Calculated properties

- nickel monoaluminide (space group Pm-3m, cubic), randomly distributed Hf_Al substitutional defects, 24% of Al sites, equivalent to 11.8 per 100 total lattice sites: r2SCAN on PBEsol geometries (remark: not fully relaxed) rough share of the projected density of states at the Fermi level (on Ni) 79 %, rough share of the projected density of states at the Fermi level (on Al) 5 %, rough share of the projected density of states at the Fermi level (on Hf) 16 %
- gallium nitride, Ga vacancy, N↑ − N↓ equivalent to 0 μB at q = +1 and 1 μB at q = 0, higher-lying local minimum at q = 0: HSE06 (remark: the spin is unsure; may be a broken-symmetry spin state; the carrier's state changes on the way, so the curve is extrapolated; the carrier changes its orbital on the way; from an extrapolated curve; such barriers missed their lab check, and real ones can be far lower) classical capture barrier from the configuration-coordinate curves (electron capture at charge +1) 2.22 eV
- gaseous SnMe(NH2)2, name: diamido(methyl)tin: binary-encounter-Bethe (BEB) theory on G0W0 levels//ωB97X-D3(BJ) (remark: not checked against measurements) electron-impact ionization rate coefficient (Maxwellian electrons, kT = 2 eV) 7.3e-16 m³/s, electron-impact ionization rate coefficient (Maxwellian electrons, kT = 3 eV) 4.5e-15 m³/s, electron-impact ionization rate coefficient (Maxwellian electrons, kT = 5 eV) 2.4e-14 m³/s, electron-impact ionization rate coefficient (Maxwellian electrons, kT = 10 eV) 1.1e-13 m³/s
- gaseous ZnEt(OMe), name: ethyl(methoxo)zinc: binary-encounter-Bethe (BEB) theory on G0W0 levels//ωB97X-D3(BJ) (remark: not checked against measurements) total electron-impact ionization cross section at 70 eV 13.8 Å², total electron-impact ionization cross section at 100 eV 13.8 Å², total electron-impact ionization cross section at 200 eV 11.6 Å², total electron-impact ionization cross section at 500 eV 7.30 Å², total electron-impact ionization cross section at 1000 eV 4.60 Å²
- magnesium oxide, Mg-site Zr, M_tot = 1 μ_B at q = +1, M_tot = 2 μ_B at q = 0: HSE06 (remark: from an extrapolated curve; such barriers missed their lab check, and real ones can be far lower) classical capture barrier from the configuration-coordinate curves (electron capture at charge +1) 0.07 eV, Marcus capture barrier (electron capture at charge +1) 0.07 eV
- alpha-quartz germanium dioxide (space group P3_121, trigonal), Ge-site B, N↑ − N↓ equivalent to 2 μB at q = +1 and 1 μB at q = 0, higher-lying local minimum at q = 0: DD-r2SCAN (remark: the same atoms are lower as another defect; such values missed their lab check) vertical emission energy if radiative (electron capture at charge +1) 4.35 eV, vertical photoionization energy (electron release from charge 0) 7.52 eV, vertical emission energy if radiative (hole capture at charge 0) 0.30 eV, vertical photoionization energy (hole release from charge +1) 3.47 eV
- O vacancy near the interface of SiO2 on polar 4H-SiC surfaces, 2.6 Å into the amorphous SiO2 from interface 2, the C face, (000-1), of 4H-SiC against SiO2, total charge 0, reaction: Si-Si + H2O → Si-OH + H-Si: RPBE (remark: one path at one site in one model; the reactants have a lower arrangement; not checked against measurements) energy of the initial state relative to the neutral site alone and H2O in the gas 0.62 eV
- the gas-phase reaction Ag(hfac)(CNMe) → Ag(hfac) + CNMe, CNMe: methyl isocyanide, hfac: hexafluoroacetylacetonato: a collision-limit estimate on CCSD(T)//PBE0-D3(BJ) (remark: not checked against measurements) log10 of an upper bound on the high-pressure rate constant in s⁻¹ (200 °C) 1.1
- H-decorated V_O near the interface between Al2O3 and GaN(0001), N-face (000-1) GaN/a-Al2O3 interface 2, 1.1 Å into the Al2O3: HSE06 (remark: one site in one model; one charge is only metastable; the passivant doesn't stay bonded at the defect; the defect moves or rebonds away from this site; includes a wider rearrangement of the stack; its depth differs with its charge; this method missed its lab check) transition level above valence band of GaN (+3/+2) 3.67 eV
- O vacancy in the interfacial region of orthorhombic HfO2(100) on amorphous SiO2, 0.6 Å into the amorphous SiO2 from interface 1, at a site bonded to 1 Hf + 1 Si, Fermi level at the VBM of orthorhombic HfO2, against O2 molecules: HISS (remark: one site in one model; not checked against measurements) formation energy (charge +2) -2.77 eV, formation energy (charge +1) 2.01 eV, formation energy (charge 0) 5.53 eV, formation energy (charge -1) 11.89 eV
- the aqueous cleavage of the In-N bond of InF2(H2O)-NHIn(OH)2(H2O) (a cluster model of InN) by HF, 3 further explicit waters, etchant at 1 mol/L, a path on which the metal first binds the new group: ωB97M-V/SMD//B3LYP-D4 (remark: this method missed its lab check; the change with temperature is unreliable; the metal has fewer neighbors than in many solids, so may react far more easily than its film; the metal may hold too few waters; ωB97M-V's barriers on metals are below measured ones; forms with a further bridge, which can be much lower, were left out) Gibbs energy barrier at 80 °C (largest rise from the reactants or any minimum reached first) 78.1 kJ/mol, log10 of the Eyring rate per bond in s⁻¹ (80 °C, 1 mol/L of etchant) 1.3
- SiH3SiH2 on N(CH3)2/Mo(321) at a precoverage of 3.6 N(CH3)2/nm², slab area 1.11 × 10⁻¹⁴ cm² per cell: rev-vdW-DF2 (remark: this method missed its lab check on clean surfaces; an adsorbed state may be short-lived) formation energy (against SiH4(g) and H2(g)) -0.81 eV
- product complex of the vapor-phase ligand redistribution Ta(CH3)Cl4 + Al(CH3)3 → Ta(CH3)2Cl3 + Al(CH3)2Cl, singlet state: ωB97X-D3(BJ) Ta-Cl distance (bond that the reaction breaks) 2.69 Å, Ta-Cl Mayer bond order (bond that the reaction breaks) 0.42, Al-C distance (bond that the reaction breaks) 4.91 Å, Al-C Mayer bond order (bond that the reaction breaks) 0.00, Ta-C distance (bond that the reaction forms) 2.12 Å, Ta-C Mayer bond order (bond that the reaction forms) 1.13
- beta-Ga2O3 (space group C2/m), W on Ga's site, octahedral Ga site, charge +2, 1 unpaired electron, no free-carrier scattering, 1e20 defects/cm³, averaged over directions: PBEsol (partly with r2SCAN force constants) + T-matrix and Boltzmann transport (remark: the same calculation in r2SCAN missed its lab check on dopants that give free carriers; the defect's scattering is probably a little low; leaves out scattering by the defect's spin or reorientation) lattice thermal conductivity at 300 K (free paths limited by boundaries to 20 nm) 4.92 W/(m K), lattice thermal conductivity at 300 K (free paths limited by boundaries to 100 nm) 7.41 W/(m K), lattice thermal conductivity at 300 K (free paths limited by boundaries to 1000 nm) 10.8 W/(m K)
- cristobalite-like germanium diselenide (space group I-42d, tetragonal), P at an interstitial site: HSE06 (remark: a lower state may be missing; a charge may not be stable; a further charge may be stable; this method missed its lab check) highest stable charge 3 e
- amorphous In-Ga-Zn oxide (In:Ga:Zn = 3:1:1), O atom (bonded to 3 In and 1 Ga; 3.17 Å from the defect) at an O vacancy holding two H (charge 0; as two H on metals; the missing O was bonded to 4 In; nearest metals In at 2.1 Å, In at 2.2 Å, In at 2.4 Å, In at 2.6 Å and In at 3.8 Å): HSE06 on r2SCAN geometries (remark: such values missed their lab check; a learned potential made the glass; the structure isn't a minimum in HSE06; the sign means little, as η is near 1) quadrupole coupling C_Q of ¹⁷O -1.72 MHz
- α-cristobalite SiO2(101) surface with 4.9 single silanol groups per nm², band of the torsion of OH bonded to B (mixed with the torsion of OH bonded to Si; the higher in wavenumber of 2 such; one mode per cell) at the reacting site before the step B-O-H* + Hf(NMe2)4 → B-O-Hf(NMe2)3* + HNMe2 (earlier: BCl3 binds at O-H and loses Cl as HCl, then H2O replaces the grafted group's Cl with OH, releasing HCl (twice)), computational cell 1.6 nm² in area: rev-vdW-DF2 (remark: not checked against measurements) infrared intensity (per cell, field normal to the surface) 0.2 km/mol
- amorphous InGaZnO4 surface with 6.9 OH groups per nm², band of the O-H stretch of OH bonded to Ga and In (one mode per cell) at the reacting site before the step O-H* + TiCl4 → O-TiCl3* + HCl, computational cell 1.2 nm² in area: PBEsol (remark: not checked against measurements; one small patch, and a learned potential made the glass; rough, from few k-points) infrared intensity (per cell, summed over both in-plane directions) 37 km/mol
- the gas-phase protolysis Rh(EtCp)(chd) + PH3 → Rh(PH2)(chd) + EtCpH, EtCpH: 1-ethylcyclopentadiene, chd: 1,3-cyclohexadiene: transition-state theory with Eckart tunneling on PW6B95-D3(BJ)//ωB97X-D3(BJ) (remark: the same calculation in ωB97M-V missed its lab check on rates) log10 of the rate constant in cm³ molecule⁻¹ s⁻¹ (100 °C, high-pressure limit) -31.1, log10 of the rate constant in cm³ molecule⁻¹ s⁻¹ (200 °C, high-pressure limit) -27.3, log10 of the rate constant in cm³ molecule⁻¹ s⁻¹ (300 °C, high-pressure limit) -24.9, log10 of the rate constant in cm³ molecule⁻¹ s⁻¹ (400 °C, high-pressure limit) -23.2
- Ta3N5 (space group Cmcm), Be on Ta's site, on the 8f site with 6 N neighbours at a mean 2.09 Å, with the pure elements as reservoirs: rev-vdW-DF2 with HSE06 band edges (remark: not checked against measurements) formation energy with Fermi level in mid gap 4.49 eV, most stable charge with Fermi level in mid gap -3 e
- In-Ga-O in the amorphous phase (In:Ga at. ratio 1:2), O atom (bonded to 2 In and 1 Ga; 2.92 Å from the defect) at an O vacancy (charge +2; the missing O was bonded to 1 In and 2 Ga; nearest metals Ga at 2.1 Å, Ga at 2.4 Å, Ga at 2.8 Å, In at 3.2 Å and Ga at 3.4 Å): LAK on r2SCAN geometries (remark: such values missed their lab check; a learned potential made the glass; includes a lasting rearrangement of the glass) quadrupole coupling C_Q of ¹⁷O 4.82 MHz
- antipolar Pbca phase of Hf0.75Zr0.25O2 with 3.12% Si substitution on the cation sublattice, fully relaxed, single Hf23Zr8SiO64 SQS: r2SCAN+rVV10 (remark: not checked against measurements) energy relative to the polar Pca21 phase -6.7 meV per formula unit
- thermal MoF5–Si2Cl6–H2 ABC ALD cycle for MoSi2 on the Mo/Si-terminated (110) face of tetragonal MoSi2, doses: 10 Pa for 2 s then 100 Pa for 10 s then 100 Pa for 10 s, with 5 s purges: a mean-field microkinetic model on r2SCAN+rVV10//rev-vdW-DF2 (worse than guessing on published processes) (remark: this model missed its lab check; growth from the precursor alone may be false; some by-products' volatility is assumed; self-limited growth; the outcome rests on a by-product's vapour pressure, which is very unsure) net Mo growth per cycle (200 °C) 4.5 atoms/nm², net Si growth per cycle (200 °C) 9.0 atoms/nm²
- 4H-silicon carbide, Si vacancy paired with Si-site Ti, at the h site of Si and the k site of Si, spin moment 3 μB in charge state -1 and 2 μB in charge state -2: DD-r2SCAN (remark: the same atoms are lower as another defect; the spin is unsure; such values missed their lab check) relaxation energy (charge -1, from the geometry of charge -2) 0.37 eV, Huang Rhys factor (charge -1, from the geometry of charge -2) 6.5, effective phonon energy (charge -1, along the -1/-2 configuration coordinate) 49 meV, relaxation energy (charge -2, from the geometry of charge -1) 0.32 eV, Huang Rhys factor (charge -2, from the geometry of charge -1) 5.6, effective phonon energy (charge -2, along the -1/-2 configuration coordinate) 47 meV
- the reaction CH3NH2* → CH3NH* + H* on Al-terminated Ni2Al3(10-11): harmonic transition-state theory on rev-vdW-DF2 (remark: this method missed its lab check on barriers) log10 of the forward rate constant in s⁻¹ (200 °C) 6.4, log10 of the forward rate constant in s⁻¹ (300 °C) 7.5, log10 of the forward rate constant in s⁻¹ (400 °C) 8.4, log10 of the backward rate constant in s⁻¹ (300 °C, per site at unit coverages) -0.8, log10 of the reaction probability per collision from the gas (300 °C) 0.0
- reaction Ru(CH2CHCHCH2)(PhEt)* → Ru(CH2CHCHCH)(PhEt)* + H* on Ru(0001) precovered with 1.3 PhEt per nm², 1.59 nm² cell, PhEt: ethylbenzene: rev-vdW-DF2 (remark: this method missed its lab check on clean surfaces' barriers; an adsorbate's ring lies on the surface, and has nearly left its metal) activation barrier from the adsorbed reactant 0.34 eV
- Ni_6 adsorbed on pristine rutile TiO2(110), putative global minimum, unreacted with the surface: rev-vdW-DF2 (remark: the same calculation in r2SCAN+rVV10 missed its lab check; depends on the slab's thickness) binding energy per atom against isolated adatoms (positive if bound) 0.71 eV, energy per atom relative to the bulk metal 1.42 eV, energy to split into adsorbed clusters of 4 and 2 atoms 1.95 eV, energy to split into adsorbed clusters of 3 and 3 atoms 2.07 eV
- Al(hfac)(CH3)2 adsorbed on Al/Cu-terminated θ-CuAl2(101), hfac: hexafluoroacetylacetonate: RPBE//rev-vdW-DF2 (remark: the same calculation in rev-vdW-DF2 missed its lab check; some starts fell apart, so it may be short-lived) adsorption energy (negative if bound) 0.28 eV, formation energy (against Al(s), CH4(g), H2O(g), HF(g) and H2(g)) 11.33 eV
- P-4m2 GaAlAs2 with 3.4×10²⁰ Si atoms/cm³ occupying 3.12% of the Ga positions, neutral dopants arranged periodically in an ordered alloy, cell fixed to the undoped r2SCAN cell: r2SCAN (remark: the same calculation in HSE06 missed its lab check) change from spin-orbit coupling in the optical effective mass (undoped host with as many electrons in rigid bands) 0.0 %
- N vacancy close to the Si3N4/Al0.25Ga0.75N interface for the two polar orientations of Al0.25Ga0.75N, 3.9 Å into the Al0.25Ga0.75N from interface 1, the metal face, (0001), of Al0.25Ga0.75N against Si3N4, total charge +1, reaction: the N vacancy + H2 → 2 H on its cations: r2SCAN (remark: one path at one site in one model; only H's modes are counted; not checked against measurements) zero-point correction to the forward barrier (with hydrogen) -0.088 eV, zero-point correction to the forward barrier (with deuterium) -0.062 eV, zero-point correction to the reverse barrier (with hydrogen) -0.008 eV, zero-point correction to the reverse barrier (with deuterium) -0.006 eV, zero-point correction to the reaction energy (with hydrogen) -0.080 eV, zero-point correction to the reaction energy (with deuterium) -0.056 eV
- O interstitial near the SiO2–Si(111) interface, 0.6 Å into Si, measured from interface 1, 2 Si bonds (q = 0), 2 Si bonds (q = -2): HSE06 (remark: one site in one model; one charge is only metastable; its depth differs with its charge; this method missed its lab check; includes rebonding) mass-weighted displacement ΔQ between the charge states (0/-2) 10.0 amu^½ Å
- strontium and zirconium co-doped GaN, hexagonal BN-like polymorph with planarity enforced, 4.17% and 4.17% of cation sites respectively, fully relaxed, single Ga44Sr2Zr2N48 SQS: r2SCAN (remark: not checked against measurements) lattice constant a 3.360 Å, lattice constant c 4.776 Å